Simulation summary

compound; symmetry; system; functional; remark; result
TiSi₂; Fddd, no. 70; Cd_Ti; DFT (r2SCAN); -; "Bader charge of Cd 0.13 e; magnetic moment of Cd 0 μB; shortest Cd-Si distance 2.69 Å; shortest Cd-Ti distance 3.20 Å"
a-SiO₂ surface with an areal OH density of 4.1 × 10¹⁴ cm⁻²; -; "reaction O-H* + O-Si(OH)3* → (O)2Si(OH)2* + H2O (condensation; following O-H* + SiCl4 → O-SiCl3* + HCl and then O-SiCl3* + H2O → O-SiCl2(OH)* + HCl and then O-SiCl2(OH)* + H2O → O-SiCl(OH)2* + HCl and then O-SiCl(OH)2* + H2O → O-Si(OH)3* + HCl; the grafted Si is bonded to one O of the surface), lateral cell size 1.45 nm²"; HSE06-D3(BJ)//r2SCAN+rVV10; one patch of a glass that a learned potential made; "computed gap of the thin slab with its surface states (before the step) 7.50 eV; highest occupied level of the slab (before the step, relative to vacuum) -8.82 eV; lowest unoccupied level of the slab (before the step, relative to vacuum) -1.32 eV; computed gap of the thin slab with its surface states (after the step, with any gaseous product gone) 7.36 eV; highest occupied level of the slab (after the step, with any gaseous product gone, relative to vacuum) -9.12 eV; lowest unoccupied level of the slab (after the step, with any gaseous product gone, relative to vacuum) -1.76 eV"
Si₀.₅Ge₀.₅(100) (2×1), H-capped on every dimer atom, with 4.9 nm⁻² of the H exchanged for Cl; -; recoil ejection of Cl from the surface, outermost Cl coordinated to 1 Ge of the surface, kicked straight out along the normal, lateral cell area 1.22 nm², 0 K; RPBE on r2SCAN geometries; not checked against measurements; frozen-atom removal energy (to take neutral Cl far away with every atom frozen) 3.30 eV
ordered Hf₀.₅Zr₀.₅O₂; Pc, no. 7; Si_Hf-W_Hf pair, polar orthorhombic phase, Hf and Zr in alternate (001) planes, charge +1, spin 1/2, about C1 symmetry, nucleus: O with 1 W at 1.97 Å, 1 Hf at 2.18 Å and 1 Zr at 2.22 Å, 1.97 Å from the atom with the most spin; hybrid DFT (HSE06); -; "isotropic ¹⁷O hyperfine coupling a 0.26 MHz; axial ¹⁷O hyperfine coupling b (A∥ = a + 2b) -8.22 MHz; quadrupole coupling eQVzz/h of ¹⁷O 3.32 MHz; field-gradient asymmetry η 0.35; net spin on the atom (in its Voronoi cell) 0.058 electrons; net p spin on the atom (in its PAW sphere) 0.023 electrons"
wurtzite AlN; P63mc; Hf on Al's site next to Y on Al's site, charge -1, spin 1, about Cs symmetry, nucleus: Hf with 5 N at 2.08 to 2.85 Å, part of the defect and with the most spin; hybrid DFT (HSE06); "hardly checked against measurements for such a metal; the orbital term is left out, and may be large; the isotropic part lacks core polarization"; "principal ¹⁷⁷Hf hyperfine value (smallest in size) 48.5 MHz; principal ¹⁷⁷Hf hyperfine value (middle in size) 69.6 MHz; principal ¹⁷⁷Hf hyperfine value (largest in size) 72.9 MHz"
Fe dissolved interstitially in a-SiCN:H with 39% H; -; q = +2 e, Fermi level in mid-gap, arithmetic mean over the global-minimum sites of the cells; DD-PBE0 on r2SCAN geometries; "not checked against measurements; the glass is a bond-switching model; the glass settled further in some cells"; solution energy (against a free Fe atom) -0.53 eV
indium gallium oxide (amorphous, 2 In per 1 Ga); -; "O atom (bonded to 1 In and 2 Ga; 3.98 Å from the defect) at interstitial H (charge +1; as a hydroxyl; nearest metals In at 2.6 Å, Ga at 2.6 Å, In at 2.7 Å, In at 2.8 Å and In at 3.5 Å)"; HSE06 on r2SCAN geometries; "such values missed their lab check; a learned potential made the glass"; quadrupole coupling C_Q of ¹⁷O 6.37 MHz
plasma-free ALD of iridium on (100)-oriented iridium using cyclopentadienyliridium dicarbonyl and then O₂; -; doses: 10 Pa for 2 s then 100 Pa for 10 s, with 5 s purges; a mean-field microkinetic model on rev-vdW-DF2 (worse than guessing on published processes); "this model missed its lab check; the precursor already loosens a ligand as it lands; the model has no sink for the precursor's carbon, so any that stays limits growth; self-limited growth"; "net Ir growth per cycle (100 °C) 4.5 atoms/nm²; net Ir growth per cycle (200 °C) 4.4 atoms/nm²; net Ir growth per cycle (300 °C) 3.9 atoms/nm²"
single Ti adatom at a close-packed step of Au(100); -; -; transition-state theory on r2SCAN+rVV10; "this method missed its lab check on barriers; the adatom is metastable, as it's lower once it enters or rearranges the surface; a lower route may have been missed"; "rate per path of hopping along the step's foot (25 °C) 8700 s⁻¹; rate per path of hopping along the step's foot (100 °C) 490000 s⁻¹; rate per path of hopping along the step's foot (250 °C) 4.8e+07 s⁻¹; rate per path of hopping along the step's foot (400 °C) 6.1e+08 s⁻¹"
orthorhombic Sb2Se3; Pnma; interstitial K; hybrid DFT (HSE06); -; distance from the K atom to its nearest neighbour, Se (charge +1) 3.01 Å
reaction Al(dmap)* → Al* + dmap* on Al-terminated θ-CuAl2(001) precovered with 2.7 dmap per nm²; -; 1.83 nm² cell, dmap: 1-dimethylamino-2-propoxide; rev-vdW-DF2; "this method missed its lab check on clean surfaces' barriers; the layer rearranges into a higher form than its reference, and a lower one may exist; the search may have missed a lower arrangement of the layer; only an estimate, as no saddle converged; it binds differently on the clean surface; the clean surface's cell may differ in width; the clean surface's value is doubtful"; energy of the transition state less that on the clean surface, both relative to the gas 1.81 eV
hydroxylated α-Al₂O₃(0001) slab with 15.3 bridging OH per nm² of surface; -; ordered monolayer of the aminosilane C15H36N2Si (O-H* + R-SiMe2(NMe2) → O-SiMe2R* + HNMe2, R = 11-aminoundecyl), 2-molecule cell, 2.04 molecules/nm²; BEEF-vdW on rev-vdW-DF2 geometries; "this kind of calculation missed its lab check; such changes were mostly too negative"; change in work function on coating (the step in the vacuum level, with no band bending) 0.11 eV
alpha-quartz GeO₂; -; V_Ge, total magnetic moment 1 μB for q = -3 and 0 μB for q = -4; hybrid DFT (HSE06); "one charge is never the lowest (negative U); an unsure charge correction; the carrier changes its orbital on the way; one vibration describes it poorly; from an extrapolated curve; such barriers missed their lab check, and real ones can be far lower"; "Marcus capture barrier (electron capture at charge -3) 0.04 eV; classical capture barrier from the configuration-coordinate curves (hole capture at charge -4) 1.39 eV; Marcus capture barrier (hole capture at charge -4) 0.69 eV"
pristine Mo(110); -; N atom (bonded to 3 C and Al) of intact adsorbed AlH3(NMe3), θ = 0.89 nm⁻²; r2SCAN ΔSCF on r2SCAN+rVV10 geometries; "not checked against measurements; at best metastable, as a reacted form is lower"; initial-state part of the N 1s shift (relative to N bonded to 3 C and Al in gaseous AlH3(NMe3), after adding the adsorbate-free surface's work function) 1.83 eV
clean InAs(111)B-(2×2) surface; -; reaction As4(g) → As4* (adsorption of a growth species), lateral cell area of 1.92 nm²; r2SCAN+rVV10; not checked against measurements; adsorption energy (negative if bound) -0.55 eV
reaction [Hg(C₃H₃O₄)(OH)(H₂O)₂] + C₃H₂O₄²⁻ ⇌ [Hg(C₃H₂O₄)₂(H₂O)]²⁻ + 2 H₂O in aqueous solution; -; ligand, in any protonation state: malonate; PBE0-D3(BJ)/SMD//B3LYP-D4 with no outer waters; "the same calculation in ωB97M-V/SMD missed its lab check; the method's mean absolute error on like measurements is 10.0 log units"; log10 of the binding constant at 25 °C 7.7
amorphous InGaZnO_x (In/Ga/Zn molar ratio 2/1/3); -; hydroxyl's O at interstitial H (charge +1); LAK ΔSCF on r2SCAN geometries; "a learned potential made the glass; without the cell's charged background, about 0.2 eV higher per unit of positive charge; some sites include a lasting rearrangement of the glass"; "core-level O 1s binding-energy shift (relative to its element's mean in the defect-free film, mean over the 5 sites where it's bonded to 1 In and 2 Zn) 1.39 eV; core-level O 1s binding-energy shift (relative to its element's mean in the defect-free film, mean over the 5 sites where it's bonded to 3 Zn) 1.73 eV"
gaseous Ta(NtBu)(NH2)2; -; name: diamido(tert-butylimido)tantalum; binary-encounter-Bethe (BEB) theory on G0W0 levels//ωB97X-D3(BJ); not checked against measurements; "peak total electron-impact ionization cross section 26.3 Å²; electron energy at the peak of the ionization cross section 70 eV"
atomic Co adsorbed on Al/Co-terminated CoAl(110) precovered with 6.6 Cl per nm²; -; lateral cell area: 0.91 nm²; optB88-vdW//rev-vdW-DF2; the same calculation in rev-vdW-DF2 missed its lab check on clean surfaces; formation energy (against Co(s)) 0.84 eV
ZrCl₄ on the clean (001) surface of tetragonal β-Mo₂N-type W₂N; -; intact molecule, surface coverage 0.68 nm^-2; rev-vdW-DF2; "the same calculation in r2SCAN+rVV10 missed its lab check; the surface is metastable, as it has a lower form"; adsorption energy (negative if bound) -4.44 eV
gaseous V(NtBu)Br2; -; name: dibromo(tert-butylimido)vanadium; ωB97M-V//ωB97X-D3(BJ); not checked against measurements; adiabatic ionization energy 8.60 eV
interstitial H in amorphous In2O3 (in cells of 150 atoms); -; 18 sites able to capture electrons sampled, EF − E_CBM = 0; DFT (r2SCAN); "a learned potential made the glass; not checked against measurements"; share of sites whose stable charge is +1 100 %
Pca2₁ ZrO₂ with 6.25% La on cation sites, compensated by vacancies on 1.56% of O sites; -; (111) film biaxially strained by +1%, one Zr₃₀La₂O₆₃ SQS, P reversal in 32 f.u., lowest path found, path unconstrained; r2SCAN+rVV10; not checked against measurements; switching barrier 38.7 meV per formula unit
β-Ga₂O₃; C2/m, no. 12; V_Ga-Hᵢ pair, 4-fold O-coordinated Ga site, mean distance 1.84 Å, total magnetic moment 2 μB for q = 0 and 1 μB for q = -1, metastable configuration for q = 0; HISS; "one charge is never the lowest (negative U); the spin is unsure; from an extrapolated curve; such barriers missed their lab check, and real ones can be far lower"; classical capture barrier from the configuration-coordinate curves (electron capture at charge 0) 0.66 eV
gallium zinc oxide (amorphous, 1 Ga per 1 Zn); -; "Zn atom (with a share of the trapped electrons; neighbours O at 1.93, 2.00 and 2.12 Å; nearest metal Ga at 2.56 Å; 1.77 Å from the defect) at an O vacancy (charge 0; the missing O was bonded to 1 Ga and 2 Zn; nearest metals Ga at 1.5 Å, Zn at 1.8 Å, Zn at 2.1 Å, Ga at 2.8 Å and Ga at 3.3 Å)"; HSE06 on r2SCAN geometries; "such values missed their lab check; a learned potential made the glass"; "quadrupole coupling C_Q of ⁶⁷Zn 21.3 MHz; field-gradient asymmetry η 0.64"
amorphous Ga-Zn oxide (Ga:Zn = 5:1); -; "O atom (bonded to 3 Ga; 3.23 Å from the defect) at an O vacancy (charge 0; the missing O was bonded to 3 Ga; nearest metals Ga at 1.4 Å, Ga at 1.6 Å, Ga at 2.6 Å, Ga at 3.3 Å and Ga at 3.3 Å)"; DFT (r2SCAN); "such values missed their lab check; a learned potential made the glass; includes a lasting rearrangement of the glass"; "quadrupole coupling C_Q of ¹⁷O 5.53 MHz; field-gradient asymmetry η 0.57"
Ta₂AlC; P6₃/mmc, no. 194; vacancy-mediated migration of Ti, Ti substituting for Al together with an Al vacancy as the initial state, whose lowest-energy solute-vacancy complex places Ti on an Ta site; DFT (r2SCAN); "not checked against measurements; activation energies built on it missed their lab check"; "migration barrier (within the (001) plane) 1.42 eV; top of the highest hop in which the guest moves (above the lowest guest-vacancy pair) 1.42 eV"
single C atom adsorbed on Ag(100); -; -; r2SCAN+rVV10; the saddle lies beneath the surface; "distance to the nearest Ag atom (at the easiest hop's saddle) 2.02 Å; height above the clean surface's outermost atom (at the easiest hop's saddle) -0.45 Å; Bader charge (at the easiest hop's saddle) -0.63 e; magnitude of its Hirshfeld spin moment (at the easiest hop's saddle) 0.00 μB"
Y₂O₃(111) (bixbyite, Ia-3, fluorinated surface, 3.1 F/nm²); -; reaction YI* + F* + SiI4(g) → YI2* + SiFI3(g) at a top Y atom (originally bonded to 3 O and 3 F), A = 1.94 nm² per surface cell; HSE06-D3(BJ)//r2SCAN+rVV10; "not checked against measurements; a state may be metastable"; reaction energy of the ligand's uptake -0.44 eV
pristine Pd(111); -; ordered monolayer of the carboxylic acid C19H38O2 (R-COOH → RCOO* + ½ H2, R = octadecyl), 1-molecule cell, 3.81 molecules/nm²; BEEF-vdW on rev-vdW-DF2 geometries; "this kind of calculation missed its lab check; r2SCAN+rVV10's magnetism here may be an artefact; such changes were mostly too negative"; change in work function on coating -0.87 eV
amorphous InGaZnO_x (In/Ga/Zn molar ratio 10/1/1); -; "O atom (bonded to 4 In; 2.94 Å from the defect) at interstitial H (charge -1; as a hydroxyl; nearest metals Ga at 2.7 Å, Zn at 2.7 Å, In at 2.8 Å, In at 3.0 Å and In at 3.2 Å)"; HSE06 on r2SCAN geometries; "such values missed their lab check; a learned potential made the glass; it may ionize in a larger cell; metals trap two of the electrons, and in HSE06 such forms are almost never as stable as charge +1; includes a lasting rearrangement of the glass"; quadrupole coupling C_Q of ¹⁷O 1.76 MHz
Si-N bond-breaking reaction in wet etching of silicon nitride by aqueous F⁻ (cluster model Si(NH₂)₃-NH₂); -; associative attack at 1 molar etchant, with 3 more water molecules included explicitly; DLPNO-CCSD(T)/CBS//B3LYP-D4 plus ωB97M-V/SMD solvation; this method missed its lab check; Gibbs energy of the third intermediate relative to the separated reactants (adduct, 25 °C) 40.2 kJ/mol